3R-NbS₂ (+3% uniaxial deformation along [11-20]) was studied in DFT-LDA, where its mean atomic volume equals 18.2 A^3/atom.

La₆HfNbBi₁₀ in P-31m, trigonal was studied in r2SCAN meta-GGA, where its mean atomic volume equals 30.3 A^3/atom.

Mg₄ZnSeTe₄ in R3m, rhombohedral was studied in SevenNet-l3i5 (machine-learned potential) (remark: without LO-TO splitting), where its ω_max(Γ) equals 275 cm^-1.

Within LAK, Nb3B4 in Immm (-1% biaxial strain in the (100) plane) is found to have a DOS near EF (about ±0.2 eV) of 0.261 states/eV per atom.

TiTa₂NiAl₈ in Fmmm, orthorhombic (Fmmm site ordering, fraction of unlike pairs = 80%) was studied in DFT (PBEsol), where its ΔEf equals -0.25 eV atom⁻¹.

MgAg₂TeSe₄ in Imma, orthorhombic (+0.5% biaxial strain parallel to (010)) was studied in TM, where its DOS near EF (about ±0.4 eV) equals 0.309 states/eV per atom.

Sr₂Ti₂Sb₂OF₂ in I4/mmm, tetragonal (+1% biaxial strain parallel to (001)) was studied in TPSS, where its calculated bandgap energy equals 0.00 eV.

Within r2SCAN meta-GGA, RuIrNi₃Al₅ in P-1, triclinic (P-1 site ordering, fraction of unlike pairs = 33%) is found to have a ΔEf of -0.59 eV atom⁻¹.